First-principles data

* Y6S5 in C2/m, No. 12: r2SCAN temperature coefficient of resistance (TCR) at room temperature 0.37 % per K, 77 K resistivity 9.2 μΩ cm, electrical resistivity ρ at room temperature of a 8 nm wire oriented along the most favourable of the three axes 75 μΩ cm, current-weighted MFP at room temperature 5.0 nm, Drude momentum relaxation time at room temperature 11 fs, Wiedemann–Franz estimate of κ_e at room temperature 13 W/(m·K)